Calculated properties

WIr3Co2 [C2/m], (110) surface, 10.1 Å film; EV93; net magnetic moment: 0.59 μB per atom
CeRuSiH [P4/nmm, tetragonal]; PBEsol+SOC; net magnetic moment: 0.08 μB per atom
GdCd₃(10-10) slab [P6₃/mmc, hexagonal], thickness t = 11.4 Å; PBEsol+SOC; net magnetic moment: 1.80 μB per atom
Fe₂Co₄Si₃Ge [Pmm2, orthorhombic]; OFR2; net magnetic moment: 0.47 μB per atom
CoNiCu₆(11-20) slab [P3m1, trigonal], thickness t = 6.2 Å; DFT-PBEsol; net magnetic moment: 0.26 μB per atom
RhCo₅Ni₂(100) slab [Pmmn, orthorhombic], thickness t = 10.1 Å; vdW-DF2; net magnetic moment: 1.36 μB per atom
CaMnFeGe₂(100) slab [I-4m2, tetragonal], thickness t = 3.9 Å; DFT-PBEsol; net magnetic moment: 0.95 μB per atom
Cr₂AsPS₈ [Cm, monoclinic]; optB88-vdW; net magnetic moment: 0.50 μB per atom
TiCo₂Sn(110) slab [P4/mmm, tetragonal], thickness t = 6.5 Å; DFT-r2SCAN; net magnetic moment: 0.35 μB per atom
Ir2Co [C2/m], (001) surface, 12.0 Å film; DFT (LDA); net magnetic moment: 0.49 μB per atom
Zr₄V₃Fe₃W₂ [R-3m, rhombohedral]; BEEF-vdW; net magnetic moment: 0.33 μB per atom
Mn3Fe6SiGe2 [Immm]; DFT-PBEsol; net magnetic moment: 0.75 μB per atom
V₅CrPd₂ [P-4m2, tetragonal]; DFT-r2SCAN (remark: doubtful); net magnetic moment: 0.01 μB per atom
V₄Fe₅Ga(110) slab [P4/mmm, tetragonal], thickness t = 8.0 Å; DFT-r2SCAN (remark: doubtful); net magnetic moment: 0.27 μB per atom
RbCrSe2 [R3m], (11-20) surface, 5.7 Å film; DFT-HSE06 (remark: doubtful: the cell's symmetry or starting geometry may have kept it from a lower structure); net magnetic moment: 0.58 μB per atom
Fe₁₂PdPt₃ [Im-3m, cubic]; DFT-PBEsol; net magnetic moment: 2.05 μB per atom